Calculated properties

PBEsol+U gives the (001) O4TaTi surface in No. 13 (10.0 Å film) a magnetic moment of 0.2 Bohr magnetons per atom.

r²SCAN gives the (11-20) surface of SrCaSi4 in P-3m1 (3.9 Å film) (remark: doubtful: the gap is so narrow that the bands may be crossed or inverted) a calculated electronic band gap of 0.1 eV.

GGA-PBEsol gives Br6NaRb2Rh in No. 164 a K_0 of 9 GPa.

N12-SX predicts that PtSe10Sn4 in No. 164 has a calculated widest gap in the density of states around E_F of 0.562 eV and a calculated HOMO-LUMO gap of 0.562 eV.